Simulation summary

Task: estimate the a mean-field microkinetic model on RPBE//rev-vdW-DF2 (worse than guessing on published processes) result for thermal ALD of RuAl on Al-terminated RuAl(100) from [RuCl2(CO)3]2, then Al(N(CH3)2)3, then H2 (doses: 10 Pa for 2 s then 100 Pa for 10 s then 100 Pa for 10 s, with 5 s purges) (remark: this model missed its lab check; growth from the precursor alone may be false; the model has no sink for the precursor's carbon, so any that stays limits growth; no growth of RuAl, with solid C favoured; that may be false, as this functional puts deposition too far uphill; the co-reactant alone keeps depositing its own metal).
Answer: net areal density of Al atoms added per cycle at 200 °C 0.00 atoms/nm², net areal density of Ru atoms added per cycle at 200 °C 0.00 atoms/nm², net areal density of Al atoms added per cycle at 300 °C 0.00 atoms/nm² and net areal density of Ru atoms added per cycle at 300 °C 0.00 atoms/nm²

Task: estimate the a mean-field microkinetic model on optB88-vdW//rev-vdW-DF2 (worse than guessing on published processes) result for TiAl thermal ALD (Ti(C6H6)2 → AlI3 → H2) on Al-terminated gamma-TiAl(110) (doses: 10 Pa for 2 s then 100 Pa for 10 s then 100 Pa for 10 s, with 5 s purges) (remark: this model missed its lab check; the model has no sink for the precursor's carbon, so any that stays limits growth; saturation is unsure, as dense layers rebuild the surface; etching, with solid TiC favoured; that may be false, as this functional puts deposition too far uphill; the amount may depend on the film's assumed reach).
Answer: net areal density of Al atoms added per cycle at 300 °C -3.5 atoms/nm² and net areal density of Ti atoms added per cycle at 300 °C -3.5 atoms/nm²

Task: estimate the a mean-field microkinetic model on optB88-vdW//rev-vdW-DF2 (worse than guessing on published processes) result for thermal Al3Ti ALD on Al3Ti(110) with Al termination (first precursor TiBr4, second precursor Al(CH3CH(CH2)CH3)3) (doses: 10 Pa for 2 s then 100 Pa for 10 s, with 5 s purges) (remark: this model missed its lab check; the cycles deposit an excess of the co-reactant's metal; the amount may depend on the film's assumed reach; the co-reactant alone keeps depositing its own metal).
Answer: net areal density of Al atoms added per cycle at 400 °C 150000 atoms/nm² and net areal density of Ti atoms added per cycle at 400 °C 0.00 atoms/nm²